When the (10-11) face of HoOs3IrP12 (R-3, no. 148) is calculated with r²SCAN, the surface energy is 1.80 J/m2.
When the (10-17) surface of YBO3 (R-3c) is calculated with r²SCAN, the surface energy is 1.11 J/m2.
We ran r²SCAN on the (01-12) surface of SrMg2Mo3O12 (R-3c) (remark: perhaps lowered by a distortion) and found that its surface energy is 0.48 J/m2.
When the (11-22) face of CaBeO2 (P3_121, no. 152) is calculated with r²SCAN, the surface energy is 1.46 J/m2.
We ran r²SCAN on the (01-18) face of CaGa2Si2As2 (R-3m, no. 166) and found that its surface energy is 0.99 J/m2.
When the (10-17) surface of La4Sn3GeO14 (R-3m) is calculated with r²SCAN (remark: may be polar), the surface energy is 1.35 J/m2.
When the (103) face of Fe3Rh2Ir3 (P4/mmm, no. 123) is calculated with r²SCAN, the surface energy is 2.43 J/m2.
When the (11-1) face of Cs2CdGeTe4 (C2/c, no. 15) is calculated with r²SCAN+rVV10 (remark: perhaps lowered by a distortion), the surface energy is 0.28 J/m2.
We ran r²SCAN on the (10-1) face of Hg2SbAs2P (P2_1, no. 4) and found that its surface energy is 0.22 J/m2.
When the (211) face of Ca4MgNi3H12 (Im-3m, no. 229) (no spin) is calculated with r²SCAN, the surface energy is 0.56 J/m2.
We ran r²SCAN on the (110) face of Sc2C3 (I-43d, no. 220) and found that its surface energy is 1.11 J/m2.
When the (10-11) face of DyNi3Al9 (R32, no. 155) (no spin) is calculated with r²SCAN, the surface energy is 1.73 J/m2.
When the (100) face of LiSc2Zn4Al (P4/mmm, no. 123) is calculated with GGA-PBEsol, the surface energy is 1.31 J/m2.
When the (210) face of K2PbUO6 (Fm-3m, no. 225) is calculated with r²SCAN (remark: may be polar), the surface energy is 0.94 J/m2.
When the (102) surface of HgGa2GeAs4 (I-4) is calculated with r²SCAN, the surface energy is 0.56 J/m2.
We ran r²SCAN on the (001) face of Ru5Si3 (P4/mmm, no. 123) and found that its surface energy is 2.38 J/m2.
When the (310) face of ZrNb9 (P4/m, no. 83) is calculated with r²SCAN, the surface energy is 2.13 J/m2.
We ran r²SCAN+rVV10 on the (010) face of Ti(TeO3)2 (P2_1/c, no. 14) and found that its surface energy is 0.82 J/m2.
We ran r²SCAN on the (103) surface of PtCu3Be4 (I4/mmm) and found that its surface energy is 1.93 J/m2.
When the (102) surface of Cd4SbP3 (P21) is calculated with r²SCAN+rVV10, the surface energy is 0.70 J/m2.
We ran r²SCAN on the (110) face of Cu5Al9TiS20 (Cm, no. 8) and found that its surface energy is 0.56 J/m2.
We ran r²SCAN on the (101) face of Mg4Pt3H5 (I4mm, no. 107) and found that its surface energy is 0.80 J/m2.
We ran r²SCAN on the (0001) surface of Ti4GeB2N2 (P-6m2) and found that its surface energy is 2.32 J/m2.
We ran r²SCAN on the (100) surface of Rb4SnO4 (I41/acd) (another cut) (remark: perhaps lowered by a distortion) and found that its surface energy is 0.29 J/m2.
When the (041) face of LiLaMg2 (Cmcm, no. 63) is calculated with r²SCAN, the surface energy is 0.74 J/m2.
We ran r²SCAN on the (310) face of ZnGaGeN3 (C222_1, no. 20) and found that its surface energy is 1.96 J/m2.
We ran r²SCAN on the (101) face of Ho2HfO2N2 (Pbam, no. 55) and found that its surface energy is 1.39 J/m2.
When the (101) face of BiIn3Te4 (I4/mmm, no. 139) is calculated with r²SCAN+rVV10, the surface energy is 0.41 J/m2.
When the (101) face of germanium dioxide (P2/m, no. 10) is calculated with r²SCAN (remark: may be polar), the surface energy is 1.15 J/m2.
We ran r²SCAN+rVV10 on the (114) face of NaPbAt3 (Imm2, no. 44) and found that its surface energy is 0.23 J/m2.
We ran r²SCAN+rVV10 on the (20-23) face of nitrogen trifluoride (P6_3mc, no. 186) and found that its surface energy is 0.09 J/m2.
When the (111) face of thionyl fluoride (Pca2_1, no. 29) is calculated with r²SCAN+rVV10 (remark: may be polar), the surface energy is 0.24 J/m2.